First-principles data

## Nb2RhAu2 [Immm, No. 71], neutral niobium-on-gold antisite defect, supercell of 35 atoms
PBEsol results
density of states within about 0.4 eV of the Fermi energy: 0.722 states/eV per atom

## Cd2HgSe3 [R3], neutral Cd vacancy (site 2 of 2), 24-atom cell
r2SCAN+D3(BJ) results
remark: doubtful: the moment doesn't fit the electron count, so bands are partly filled on this k-mesh
net spin magnetisation per cell: 1.186 μ_B
largest local magnetic moment (spin contribution): 0.166 μ_B

## NbCoGe [P63mc, No. 186]
r2SCAN results
formation energy from the elements: -0.42 eV atom⁻¹

## ordered ScTe0.5Se0.5 [R3m, No. 160]
PBEsol results
bulk modulus B0: 82 GPa

## Pb3SeTe2 [P-1, No. 2], neutral vacant lead site (next to 3 Se and 3 Te), 24 atoms per supercell, pure elements as reference
HSE06 results
remark: doubtful: it includes the strain energy of another functional's geometry
formation enthalpy: 2.16 eV

## α-PbO
rev-vdW-DF2 results
computed widest band gap in the vicinity of the Fermi level: 1.308 eV
computed E_LUMO − E_HOMO: 1.308 eV
measured: band gap = 1.96 eV (α, direct)

## α-Pt2Si
PET-OMat-S (machine-learned potential) results
VRH shear modulus G: 59.08 GPa
VRH Young's modulus: 161.7 GPa
C11: 279.6 GPa
C12: 196.1 GPa
C13: 169.7 GPa
C33: 236.2 GPa

## Pd2Ni12Ge7 [P-6], neutral Ge vacancy (site 1 of 3), 42-atom cell, from the pure elements
r2SCAN+rVV10 results
formation enthalpy: 2.73 eV

## BaPdSiGe2 [I4mm], Sn substituting for Ge, 1 in 10
r2SCAN+rVV10+SOC results
remark: doubtful: it includes the strain energy of another functional's geometry
energy of substitution: 0.06 eV

## Ba2LaNbO6 [I4/m], neutral O vacancy (6-fold site), 40-atom cell, from the pure elements
MS0 results
remark: doubtful: it includes the strain energy of another functional's geometry
formation enthalpy: 6.69 eV

## MgScAg2F7 [Imm2, No. 44], oxygen atom occupying a fluorine lattice site (site 1 of 6), 1 out of 28
r2SCAN+D3(BJ)-ATM results
net spin magnetisation per cell: 1 μ_B
largest local magnetic moment (spin contribution): 0.459 μ_B

## InAl2B3N6 [Cm, No. 8], neutral vacant nitrogen site (site 1 of 6), 36 atoms per supercell, pure elements as reference
HSE06 results
remark: doubtful: it includes the strain energy of another functional's geometry
formation enthalpy: 3.69 eV

## Cu2Ag3PdSn2 [Pm, No. 6]
PBEsol results
density of states within about 0.4 eV of the Fermi energy: 0.320 states/eV per atom
ΔH_mix relative to Cu3Ag3Sn2 (Pmm2) and Ag3Pd3Sn2 (Pmm2): -12.37 meV atom⁻¹

## In6GaNAs6 [P1, No. 1], neutral arsenic-on-indium antisite defect (site 3 of 6), 42 atoms per supercell, pure elements as reference
LDA results
remark: doubtful: it includes the strain energy of another functional's geometry
formation enthalpy: 1.58 eV

## RbZnP [P63/mmc], (11-20) surface, 10.1 Å film
HSE06 results
computed energy band gap: 1.83 eV

## MgLaRu [P31m], Au substituting for Ru (next to 3 La and 6 Mg), 1 in 9
HSE06 results
energy of substitution: -2.09 eV

## HfZr2S3Se3 [R3]
rev-vdW-DF2 results
me*: 0.56 m_e

## Sc3AlTe6 [R-3, No. 148]
PBEsol results
VRH shear modulus G: 27.02 GPa
VRH Young's modulus: 65.82 GPa
C11: 69.84 GPa
C12: 19.63 GPa
C13: 23.84 GPa
C33: 76.76 GPa

## SrPdPt2O6 [Cmmm]
r2SCAN results
a: 7.347 Å
lattice parameter b: 10.41 Å
cell length c: 3.219 Å

## ordered Ga0.5Al0.5Sb(110) slab [I-42d, No. 122], slab thickness = 8.7 Å
MS0 results
conduction band minimum below the vacuum level: 4.01 eV

## Fe4RhPt [F-43m, No. 216], neutral oxygen in an interstitial position, supercell of 24 atoms
PBEsol results
density of states within about 0.4 eV of the Fermi energy: 1.056 states/eV per atom
electron spin polarization in an energy window around EF: 19.70 %
net spin magnetisation per cell: 36.84 μ_B
largest local magnetic moment (spin contribution): 2.348 μ_B

## V3CrMn(001) slab [Cmcm, No. 63], slab thickness = 4.0 Å
r2SCAN results
computed energy band gap: 0.00 eV

## scheelite-type LuVO4 [I41/a, No. 88], lanthanum atom occupying a vanadium lattice site, 12.5% La-doped
vdW-DF-cx results
remark: doubtful: the run may have ended in a false, metastable or unconverged electronic or spin state
net spin magnetisation per cell: 0.000 μ_B
largest local magnetic moment (spin contribution): 0.000 μ_B

## PdTeI [P42/mmc, No. 131], copper atom occupying a palladium lattice site, 1 out of 8
optB86b-vdW results
remark: doubtful: it includes the strain energy of another functional's geometry
energy of substitution: 0.81 eV